Ag2Al3Y (P6/mmm, No. 191), keeping the YNi2Al3 lattice; LDA; calculated electronic band gap: 0.0 eV
Al3Ga3NP5 (Cm, No. 8), +2% axial strain in the [010] direction; PBE0@PBE; calculated electronic band gap: 1.3 eV
SnSi4C5 (P3m1), -0.75% biaxial strain in the (0001) plane; GGA-PBEsol; calculated electronic band gap: 0.7 eV
Ge5Si3 (R3m), +1.5% uniaxial strain along [0001]; GGA-PBEsol; calculated electronic band gap: 0.4 eV